## WVGeSi3 (#8)
GGA-PBEsol results
atomic volume: 13 Å³/atom

## In4NSbPAs (#8)
HISS+SOC results
atomic volume: 25 Å³/atom

## RbMgSbBr6 (#149)
r²SCAN results
atomic volume: 37 Å³/atom

## AuInS2 (#166)
GGA-PBEsol results
atomic volume: 23 Å³/atom

## K2PdS2 (#36)
HSEsol results
atomic volume: 24 Å³/atom

## CoInSn4 (#123)
r²SCAN results
atomic volume: 25 Å³/atom

## Sr2AuP (#166)
LDA results
atomic volume: 29 Å³/atom

## NaBC (#194)
GGA-PBEsol results
atomic volume: 9 Å³/atom